When a (11-20)-oriented surface of ZnNiPdBa in R3m (8.6 Å slab) is calculated with N12 (remark: doubtful: it includes the strain energy of another functional's geometry), the surface energy per unit area is 0.90 J/m^2.

When a (100)-oriented surface of ZnCd₄STe₄ in Imm2 (4.4 Å slab) is calculated with PET-MAD-S 1.6 (machine-learned potential), the surface energy per unit area is 0.26 J/m^2.

When a (110)-oriented surface of ThCs₂H₂S₄ in P-1 (6.5 Å slab) is calculated with PBEsol, the surface energy per unit area is 0.34 J/m^2.

When a (100)-oriented surface of NiCo₃Mn₄ in I4/mmm (10.0 Å slab) is calculated with PBEsol, the surface energy per unit area is 2.64 J/m^2.

We ran SevenNet-l3i5 (machine-learned potential) on a (100)-oriented surface of Ga₂InAs₂Sb in I-4m2 (10.5 Å slab) and found that its surface energy per unit area is 0.45 J/m^2.

We ran PET-OMAD-S (machine-learned potential) on the (11-20) surface of CaScB4 in P6/mmm (4.8 Å film) and found that its surface energy per unit area is 2.26 J/m^2.

When a (110)-oriented surface of Cs₅HF₄ in I4/m (13.4 Å slab) is calculated with PBEsol+D3(BJ) (remark: doubtful: it includes the strain energy of another functional's geometry), the surface energy per unit area is 0.40 J/m^2.

We ran PBEsol on a (110)-oriented surface of ZnCoIrZr in F-43m (8.7 Å slab) and found that its surface energy per unit area is 2.07 J/m^2.

We ran optB88-vdW on a (111)-oriented surface of In₂Y₆C in Fm-3m (5.6 Å slab) (remark: doubtful: it includes the strain energy of another functional's geometry) and found that its surface energy per unit area is 1.10 J/m^2.

We ran HSE12s on a (100)-oriented surface of Ga₂ZnPdLa in I-4m2 (4.3 Å slab) (remark: doubtful: it includes the strain energy of another functional's geometry) and found that its surface energy per unit area is 1.18 J/m^2.

When a (10-11)-oriented surface of NbKO₃ in R-3 (9.1 Å slab) is calculated with PBEsol, the surface energy per unit area is 0.42 J/m^2.

When a (100)-oriented surface of RhV₇ in I4/mmm (6.3 Å slab) is calculated with PBEsol, the surface energy per unit area is 2.96 J/m^2.

We ran PBEsol on a (10-10)-oriented surface of InCuLa in P-62m (19.3 Å slab) and found that its surface energy per unit area is 1.18 J/m^2.

We ran HSEsol on a (101)-oriented surface of Al₄NiSc₂Ge₂ in I4/mmm (7.8 Å slab) (remark: doubtful: it includes the strain energy of another functional's geometry) and found that its surface energy per unit area is 1.47 J/m^2.

We ran PBEsol on a (11-20)-oriented surface of SnMnTl₂Cl₆ in R-3 (3.7 Å slab) (remark: not the ground state) and found that its surface energy per unit area is 0.23 J/m^2.

When the (111) surface of Rb2NbCl6 in Fm-3m (23.0 Å film) is calculated with WC (remark: doubtful: it includes the strain energy of another functional's geometry), the surface energy per unit area is 0.08 J/m^2.